Calculated properties

We ran r2SCAN+rVV10 on an I atom (bonded to 3 Cu of the surface) of reacted SiH2I2 (split into H2ISi (on Cu) and I (on Cu)) on clean Cu(111) (1.14 nm⁻² coverage) (remark: other products may be lower) and found that its shortest bond length I-Cu (to the surface) is 2.63 Å, its longest bond length I-Cu (to the surface) is 2.71 Å and its height above the adsorbate-free surface's top heavy atom is 2.3 Å.